First-principles data

ωB97M(2)//PBE0-D3(BJ) gives the gas-phase reaction SnF4 + NH3 → SnF3(NH2) + HF (remark: not checked against measurements; the saddle lies below the separated products; the reactants first form a complex; the barrier from the reactants' complex may be much higher) an activation enthalpy at 298 K (one step, from separated reactants) of -2.8 kJ/mol.
ωB97M(2)//PBE0-D3(BJ) predicts that the gas-phase reaction Hf(NMe2)3(NEtMe) → HfH(NMe2)3 + MeN=CHMe (remark: not checked against measurements; the saddle lies below the separated products) has an activation enthalpy at 298 K (one step) of 160.9 kJ/mol.
r²SCAN-D4//PBE0-D3(BJ) gives the gas-phase reaction Hhfac → CF3CCC(CF3)O + H2O (Hhfac: hexafluoroacetylacetone (enol), hfac: hexafluoroacetylacetonate) (remark: the same calculation in ωB97M-V missed its lab check on main-group barriers) an activation enthalpy at 298 K (one step) of 353.8 kJ/mol.
r²SCAN-D4//PBE0-D3(BJ) gives the gas-phase reaction Ir(EtCp)(cod) → IrH(cod) + cyclo[C(CHCH3)CHCHCHCH] (cod: 1,5-cyclooctadiene) (remark: the same calculation in ωB97M-V missed its lab check on main-group barriers; the saddle lies below the separated products) an activation enthalpy at 298 K (one step) of 296.8 kJ/mol.
ωB97M(2)//PBE0-D3(BJ) gives the gas-phase reaction TiCp2Me2 + H2O → TiCpMe2(OH) + CpH (remark: not checked against measurements; the barrier from the reactants' complex may be much higher) an activation enthalpy at 298 K (one step, from separated reactants) of 115.9 kJ/mol.
PW6B95-D3(BJ)//ωB97X-D3(BJ) gives the gas-phase abstraction GeH4 + CH3 → GeH3 + CH4 (remark: the same calculation in ωB97M-V missed its lab check on activation energies) an activation enthalpy at 298 K (from separated reactants, doublet path) of 11.0 kJ/mol.
CCSD(T)//ωB97X-D3(BJ) predicts that the bimolecular oxidative-addition reaction between RhCl(CO)(g) and NH3(g) producing RhH(NH2)Cl(CO)(g) (remark: the same calculation in ωB97M-V missed its lab check on activation energies; its basis overbinds saddles with such heavy atoms, so the barrier is probably too low) has an activation enthalpy at 298 K (from separated reactants, singlet path) of 4.2 kJ/mol.
r²SCAN-D4//ωB97X-D3(BJ) predicts that the gas-phase reaction CH3CH2OH + cyclo[CH2SiH2CH2SiH2] → CH3CH2OSiH2CH2SiH2CH3 (second reactant: a molecular model of a carbosilane ring of two Si; surface modeled: a low-k organosilicate) (remark: not checked against measurements) has an activation enthalpy at 298 K (from separated reactants, singlet path) of 95.4 kJ/mol.
PBE0-D3(BJ) predicts that the gas-phase reaction TaI5 + SiH4 → TaHI4 + SiH3I (remark: not checked against measurements) has an activation enthalpy at 298 K (one step, from separated reactants) of 52.3 kJ/mol and an activation entropy at 298 K and 1 bar (one step, from separated reactants) of -140 J/(mol K).
CCSD(T)//ωB97X-D3(BJ) predicts that the gas-phase silylation AlCl3 + Si2H6 → Al(SiH3)Cl2 + SiH3Cl (remark: not checked against measurements; part of the path wasn't followed, so the barrier may be higher) has an activation enthalpy at 298 K (from separated reactants, singlet path) of 124.0 kJ/mol.
optB88-vdW//PBE0-D3(BJ) gives the gas-phase reaction Hf(N(CH3)2)3Cp → HfH(N(CH3)2)2Cp + CH3NCH2 (remark: the same calculation in ωB97M-V missed its lab check on main-group barriers) an activation enthalpy at 298 K (one step) of 179.8 kJ/mol.
ωB97M-V//PBE0-D3(BJ) predicts that the gas-phase reaction SiHCl3 + H2O → SiCl3(OH) + H2 (remark: not checked against measurements; the barrier from the reactants' complex may be much higher) has an activation enthalpy at 298 K (one step, from separated reactants) of 139.4 kJ/mol, a Gibbs energy of activation at 298 K and 1 bar (one step, from separated reactants) of 182 kJ/mol, a Gibbs energy of activation at 500 K and 1 bar (one step, from separated reactants) of 211 kJ/mol and a Gibbs energy of activation at 700 K and 1 bar (one step, from separated reactants) of 241 kJ/mol.
PW6B95-D3(BJ)//ωB97X-D3(BJ) gives the gas-phase addition OsO4 + HCl → OsO3(OH)Cl (remark: not checked against measurements) an activation enthalpy at 298 K (from separated reactants, singlet path) of 87.5 kJ/mol.
ωB97M-V//ωB97X-D3(BJ) predicts that the bimolecular gas-phase exchange GeH4 + SiH3N(CH3)2 → GeH3N(CH3)2 + SiH4 (remark: not checked against measurements) has an activation enthalpy at 298 K (from separated reactants, singlet path) of 139.8 kJ/mol.
PBE0-D3(BJ)//ωB97X-D3(BJ) gives the gas-phase reaction SiCl3(CH2CH2CH3) + cyclo[OSiH2OSiH2OSiH2OSiH2] → SiCl2(CH2CH2CH3)(OSiH2OSiH2OSiH2OSiH2Cl) (second reactant: a molecular model of a siloxane ring of four Si; surface modeled: silica) (remark: not checked against measurements; part of the path wasn't followed, so the barrier may be higher) an activation enthalpy at 298 K (from separated reactants, singlet path) of 99.9 kJ/mol.
r²SCAN-D4//ωB97X-D3(BJ) gives the bimolecular gas-phase exchange ReF6 + Si2H6 → ReHF5 + SiH3SiH2F (remark: not checked against measurements; strong spin-orbit coupling is left out) an activation enthalpy at 298 K (from separated reactants, doublet path) of 73.1 kJ/mol.
RPBE//PBE0-D3(BJ) gives the gas-phase reaction Ta(CH3O)5 → Ta(CH3O)3(HCHO) + CH3OH (remark: the same calculation in ωB97M-V missed its lab check on main-group barriers) an activation enthalpy at 298 K (one step) of 176.9 kJ/mol.
ωB97M-V//ωB97X-D3(BJ) gives the gas-phase abstraction Ru(acac)2(CO)2 + H → Ru(CH3C(O)CHC(CH2)O)(acac)(CO)2 + H2 (acac: acetylacetonate) (remark: this method missed its lab check on activation energies) an activation enthalpy at 298 K (from separated reactants, doublet path) of 29.9 kJ/mol.
r²SCAN-D4//PBE0-D3(BJ) predicts that the gas-phase reaction MoF6 + NH3 → MoF5(NH2) + HF (remark: not checked against measurements; the barrier from the reactants' complex may be much higher) has an activation enthalpy at 298 K (one step, from separated reactants) of 64.7 kJ/mol.
ωB97M-V//ωB97X-D3(BJ) predicts that the gas-phase reaction Si(OCH3)3(CH2CH2CH3) + cyclo[CH2SiH2CH2SiH2] → Si(OCH3)2(CH2CH2CH3)(CH2SiH2CH2SiH2OCH3) (second reactant: a molecular model of a carbosilane ring of two Si; surface modeled: a low-k organosilicate) (remark: not checked against measurements) has an activation enthalpy at 298 K (from separated reactants, singlet path) of 140.8 kJ/mol.
PBE0-D3(BJ) gives the gas-phase reaction Co(acac)(cod) + H2 → CoH(cod) + Hacac (acac: acetylacetonato, cod: 1,5-cyclooctadiene) (remark: not checked against measurements; the saddle lies below the separated products; a ground state's spin is unsure; oxidative addition wasn't searched) an activation enthalpy at 298 K (one step, from separated reactants) of 95.6 kJ/mol and an activation entropy at 298 K and 1 bar (one step, from separated reactants) of -119 J/(mol K).
r²SCAN-D4//PBE0-D3(BJ) gives the gas-phase reaction GeH3Me → GeH2 + CH4 (remark: the same calculation in ωB97M-V missed its lab check) an activation enthalpy at 298 K (one step) of 233.9 kJ/mol.
CCSD(T)//PBE0-D3(BJ) gives the gas-phase reaction Ti(vinyl)(OMe)3 → TiH(OMe)3 + C2H2 (remark: not checked against measurements) an activation enthalpy at 298 K (one step) of 200.6 kJ/mol.
PBE0-D3(BJ) gives the gas-phase reaction GaMe2Cl + H2O → GaMeCl(OH) + CH4 (remark: not checked against measurements; the barrier from the reactants' complex may be much higher) an activation enthalpy at 298 K (one step, from separated reactants) of 51.1 kJ/mol and an activation entropy at 298 K and 1 bar (one step, from separated reactants) of -149 J/(mol K).